First-principles data

| crystal | symmetry | case | functional | remark | result |
|---|---|---|---|---|---|
| BeCl2 | P-3m1 | sheet, 1 layer | r²SCAN+D4 | - | calculated energy band gap 6.57 eV |
| GaB4P5 | Cm | neutral P-on-B antisite (site 4 of 4), 30-atom cell | DFT (PBEsol) | - | mean radial displacement of the defect's first coordination shell (positive outward) 0.228 Å; largest displacement magnitude among host-lattice atoms 0.245 Å |
| VCoSi | F-43m | Fe substituting for Co, 1 in 16 | DFT (PBEsol) | doubtful: it includes the strain energy of another functional's geometry | substitutional energy 0.80 eV |
| cubic SnSi3Ge4 | P-43m, No. 215 | - | DFT-LDA | - | V/N 22.1 Å^3/atom |